Calculated properties

TiBiSc2O6 (R32); r2SCAN (remark: doubtful: it includes the strain energy of another functional's geometry); E_f: -2.84 eV/atom
YCoF6 (P42/mcm); PBE+U; E_f: -3.28 eV/atom
LiTlIn2C2 (P-6m2); PET-MAD-S 1.6 (machine-learned potential); E_f: 0.31 eV/atom
LuBiGa2O6 (P4/mmm); MACE-MPA-0 (machine-learned potential); E_f: -1.99 eV/atom
Ta3VSe16I2 (F222); PET-OMat-S (machine-learned potential); E_f: -0.52 eV/atom
stannite Cu2MnSnS4; PBE; E_f: -0.41 eV/atom
cubic AlAs; PBE+D3; E_f: -0.48 eV/atom [experiment: formation enthalpy -120 kJ/mol]
SiH4 (Cmcm); PBEsol; E_f: 0.36 eV/atom
Tl2CrMnCl6 (P4/mmm); PET-OMat-S (machine-learned potential); E_f: -1.19 eV/atom
ordered W0.5Mo0.5S2 (P-6m2); rev-vdW-DF2 (remark: doubtful: it includes the strain energy of another functional's geometry); E_f: -1.00 eV/atom
Mo3ReS5Se3 (P3m1); PET-OMat-S (machine-learned potential) (remark: doubtful: it includes the strain energy of another functional's geometry); E_f: -0.63 eV/atom
SnWS2Se2 (P3m1); PBE+D3(BJ); E_f: -0.34 eV/atom